DFT results

Compound; Case; Method; Remark; log₁₀ of the Arrhenius prefactor for the surface reaction starting from the adsorbed state, in s⁻¹, at 400 °C; Common logarithm of the forward reaction rate coefficient (per second, from the adsorbed state) at 400 °C
a-Al2O3 slab with 7.2 surface OH per nm²; "reaction [C6H5O3P]H* + MoCl5 → [C6H5O3P]MoCl4* + HCl at a full inhibitor layer of phenylphosphonic acid (bound by PhPO3H2 + OH* → PC6H6O3* + H2O; 3.6 per nm²), less one molecule per cell,, at a gas pressure of 10 Pa, in a 1.11 nm² simulation cell"; transition-state theory on r²SCAN+rVV10; "not checked against measurements; an unconfirmed saddle; one patch of a glass that a learned potential made; the reference layer relaxed to a lower form; the slab has a lower form; with estimated vibrations"; 13.2; -2.4